DFT results

interstitial N at the asymmetric 52.2° grain boundary (3 -4 0)/(2 -11 10) (Σ75) in fcc Cu, site ranked 3 of 90 from the most stable by a learned potential, 1.04 solute atoms per nm² by RPBE (remark: not checked against measurements; may depend on the cell's size) => segregation energy relative to the most stable bulk Cu site (negative = bound) -0.49 eV